First-principles data

(111)-oriented CoSi2 with a bare surface ending in the atomic planes Si, Co, Si, surface Si atom (bonded to 3 Co and 2 Si, and to Cl and W of the adsorbate; 0.1 Å above the adsorbate-free surface's top heavy atom) beside reacted WCl5 (split into Cl2W (on Co and Si), 2 × Cl (on Si) and Cl (on Co and Si)), coverage 0.91 per nm²; RPBE ΔSCF on r2SCAN+rVV10 geometries (remark: its lab check passed, but had no case like this; other products may be lower); core-level Si 2p3/2 binding energy (from the Fermi level, calibrated to one measured line): 99.68 eV; core-level Si 2p3/2 binding-energy shift (relative to the substrate's own line): 0.19 eV
Si(100)-(2×1):Cl with Cl–Si–Si–Cl dimers, surface Si atom (bonded to 3 Si, and to C of the adsorbate; 1.9 Å below the adsorbate-free surface's top heavy atom) beside reacted HfCp2Me2 (split into C11H13ClHf (with Cl from the slab, with no bond to the surface) and CH3 (on Si)), coverage 0.85 per nm²; PBEsol ΔSCF on r2SCAN+rVV10 geometries (remark: its lab check passed, but had no case like this; other products may be lower); core-level Si 2p3/2 binding energy (from the vacuum level of the adsorbate-free surface, calibrated to one measured line): 105.12 eV; core-level Si 2p3/2 binding-energy shift (relative to the substrate's own line): 0.11 eV
β-Si3N4 (0001) facet functionalized with NH2 at 6.0/nm² and NH at 6.0/nm², surface Si atom (bonded to 4 N; 2.9 Å below the surface's top heavy atom; one of 9 alike); r2SCAN ΔSCF on r2SCAN+rVV10 geometries (remark: its lab check passed, but had no case like this); core-level Si 2p3/2 binding energy (from the vacuum level, calibrated to one measured line): 104.71 eV
amorphous SiO2 bearing 4.1 OH groups per square nanometer, Si atom (in a molecule with no bond to the surface; bonded to 3 O and C) of intact adsorbed (3-aminopropyl)triethoxysilane, coverage 0.69 per nm²; r2SCAN ΔSCF on r2SCAN+rVV10 geometries (remark: its lab check passed, but had no case like this; one small patch, and a learned potential made the glass; the surface is metastable, as it has a lower form); core-level Si 2p3/2 binding energy (from the vacuum level of the adsorbate-free surface, calibrated to one measured line): 107.60 eV; core-level Si 2p3/2 binding-energy shift (relative to the substrate's own line): -1.26 eV; initial-state part of the Si 2p3/2 shift (relative to the substrate's own line): -1.14 eV; final-state (screening) part of the Si 2p3/2 shift (relative to the substrate's own line): -0.12 eV